First-principles data

Crystal  Symmetry  Method  Result
tetragonal ordered BaTe<sub>0.5</sub>S<sub>0.5</sub>  P4/mmm, No. 123  r²SCAN  ρ<sub>calc</sub> 4.630 g/cm³; ⟨d<sub>NN</sub>⟩ 3.389 Å; average distance from Te to its 6 nearest neighbors 3.390 Å; average distance from S to its 6 nearest neighbors 3.390 Å
W3C2  R-3c  r²SCAN  ρ<sub>calc</sub> 16.34 g/cm³; ⟨d<sub>NN</sub>⟩ 2.101 Å; unit-cell edge length a 5.140 Å; cell parameter along the c axis 15.34 Å; average nearest-neighbor distance at the 4-coordinate W site 2.132 Å
KGeSb  P63mc  r²SCAN  ρ<sub>calc</sub> 4.024 g/cm³; ⟨d<sub>NN</sub>⟩ 2.970 Å; unit-cell edge length a 4.148 Å; cell parameter along the c axis 12.93 Å; average nearest-neighbor distance at the 7-coordinate K site 3.557 Å
monoclinic InSc<sub>3</sub>Sr<sub>2</sub>O<sub>8</sub>  Cm, No. 8  r²SCAN  ρ<sub>calc</sub> 5.127 g/cm³; ⟨d<sub>NN</sub>⟩ 2.154 Å; unit-cell edge length a 10.50 Å; cell length b 3.203 Å; cell parameter along the c axis 10.65 Å; lattice angle β of the conventional cell 90.20 deg